DFT results

[DFT (LDA)] Pb3SnMgTe5 [R3m]: m_e* = 0.14 m_0